Simulation summary

[DD-PBE0 on HSE06 geometries] alpha-quartz SiO2 (P3221), As on Si's site next to Mg on Si's site, charge 0, spin 1/2, about C1 symmetry, nucleus: O with 1 Si at 1.61 Å and 1 Mg at 1.87 Å, 2.57 Å from the atom with the most spin (remark: HSE06, which gave the structure, may spread the hole too far): isotropic ¹⁷O hyperfine coupling a = -48.3 MHz, axial ¹⁷O hyperfine coupling b (A∥ = a + 2b) = -49.5 MHz, quadrupole coupling eQVzz/h of ¹⁷O = -4.71 MHz, net spin on the atom (in its Voronoi cell) = 0.299 electrons